Computed values

Task: estimate the r2SCAN with HSE06 band edges result for Hf in contact with AlAs (001) (remark: this method failed a lab check: a barrier's change between two contacts on one III–V crystal; this method failed a lab check: a barrier's change between two nitrides or other such compounds on Si or Ge).
Answer: electron injection barrier 0.662 eV and hole injection barrier 1.33 eV

Task: estimate the r2SCAN+rVV10 result for BiSc4Te3 (space group P-3m1).
Answer: compression modulus 69 GPa

Q: What does r2SCAN meta-GGA give for Nb3GaC (space group Cmcm)?
A: The compression modulus is 209 GPa.

Task: estimate the r2SCAN+rVV10 with HSE06 band edges result for Fe3Si (111) (Fm-3m) deposited on Si3N4 (0001) (P6_3/m), fit 2 (remark: this method failed a lab check: a barrier's change between two metals on one substrate).
Answer: electron injection barrier 4.43 eV and hole injection barrier 1.36 eV

Task: estimate the r2SCAN+rVV10 with HSE06 band edges result for a ZnO (10-10) (P6_3mc)/TeO3 (01-12) (R-3c) heterostructure.
Answer: hole barrier from ZnO into TeO3 1.78 eV and electron barrier from TeO3 into ZnO 1.15 eV

Task: estimate the r2SCAN meta-GGA result for PaAu3 (space group Fm-3m).
Answer: compression modulus 133 GPa

Q: What does r2SCAN+rVV10 give for InTe (111) (Fm-3m) grown on Bi2Te2Se (0001) (R-3m), fit 2 (remark: this method failed a lab check: work of separation)?
A: The W_sep is 0.313 J/m2.

Task: estimate the r2SCAN+rVV10 with HSE06 band edges result for a SrFI/ZrSe3 van der Waals heterostructure (remark: this method failed a lab check: barrier for holes).
Answer: hole barrier from ZrSe3 into SrFI 1.42 eV

Q: What does r2SCAN+rVV10 give for a ZrNI/InSe van der Waals heterostructure?
A: The binding energy per unit area is 13.0 meV/Å^2, the interlayer spacing is 3.63 Å and the interface dipole barrier is -0.0950 eV.

Q: What does r2SCAN with HSE06 band edges give for NiSb on amorphous ZrO2 (remark: a learned potential made the glass; doubtful)?
A: The hole injection barrier is 3.20 eV.

Q: What does r2SCAN+rVV10 with HSE06 band edges give for a WS2 (0001) (P6_3/mmc)/SnO2 (100) (P4_2/mnm) heterostructure, fit 2?
A: The hole barrier from WS2 into SnO2 is 3.09 eV and the electron barrier from SnO2 into WS2 is 1.74 eV.

Q: What does r2SCAN+rVV10 give for MoO3 (100) (Pnma) grown on NaI (110) (Fm-3m)?
A: The W_sep is 0.237 J/m2, the shortest nearest-neighbour distance across the interface is 2.37 Å and the potential step due to the interface dipole is 0.522 eV.

Q: What does r2SCAN+rVV10 give for Cmc21 BaMgF4(010) on I41/amd CaCrO4(101)?
A: The W_sep is 0.864 J/m2, the shortest nearest-neighbour distance across the interface is 2.21 Å and the potential step due to the interface dipole is 1.37 eV.

Q: What does r2SCAN+rVV10 give for I-43d Bi4Ge3O12(110) on Fm-3m CaF2(110)?
A: The W_sep is 0.795 J/m2, the shortest nearest-neighbour distance across the interface is 1.85 Å and the potential step due to the interface dipole is 1.30 eV.

Task: estimate the r2SCAN+rVV10 with HSE06 band edges result for a SrMg2N2 (0001) (P-3m1)/BP (110) (F-43m) heterostructure.
Answer: hole barrier from SrMg2N2 into BP 0.693 eV and electron barrier from BP into SrMg2N2 1.69 eV

Task: estimate the r2SCAN+rVV10 result for Pm-3m YB6(111) on R-3m Al4C3(0001) (remark: this method failed a lab check: work of separation).
Answer: W_sep 1.28 J/m2

Q: What does r2SCAN+rVV10 give for MoO2 (100) (P4_2/mnm) grown on SiC2N4 (111) (Pn-3m)?
A: The shortest nearest-neighbour distance across the interface is 1.65 Å and the potential step due to the interface dipole is 0.822 eV.

Q: What does r2SCAN+rVV10 give for Ag (110) (Fm-3m) grown on KTbS2 (10-14) (R-3m)?
A: The shortest nearest-neighbour distance across the interface is 2.57 Å and the potential step due to the interface dipole is 1.24 eV.

Task: estimate the r2SCAN+rVV10 result for Lu (0001) (P6_3/mmc) grown on MoS2 (0001) (P6_3/mmc) (remark: this method failed a lab check: work of separation).
Answer: W_sep 1.87 J/m2

Task: estimate the r2SCAN+rVV10 result for Na (110) (Im-3m) grown on HfW2 (111) (Fd-3m).
Answer: W_sep 1.67 J/m2, shortest nearest-neighbour distance across the interface 3.00 Å and work function of Na minus that of HfW2 -2.21 eV

Task: estimate the r2SCAN+rVV10 result for Pd3Sn (100) (Pm-3m) grown on YCuS2 (100) (Pnma).
Answer: shortest nearest-neighbour distance across the interface 2.33 Å and potential step due to the interface dipole 0.400 eV

Q: What does r2SCAN+rVV10 with HSE06 band edges give for a CaI2 (0001) (P-3m1)/Ca3SiO (110) (Pnma) heterostructure?
A: The hole barrier from CaI2 into Ca3SiO is -3.89 eV and the electron barrier from Ca3SiO into CaI2 is -0.168 eV.

Q: What does r2SCAN+rVV10 with HSE06 band edges give for a PtP2 (110) (Pa-3)/Bi2O2Se (103) (I4/mmm) heterostructure?
A: The hole barrier from PtP2 into Bi2O2Se is 0.439 eV and the electron barrier from Bi2O2Se into PtP2 is 1.25 eV.

Q: What does r2SCAN+rVV10 with HSE06 band edges give for Pnnm RuSb2(010) on P42/mnm SnO2(101), fit 3?
A: The hole barrier from RuSb2 into SnO2 is 1.90 eV and the electron barrier from SnO2 into RuSb2 is -0.428 eV.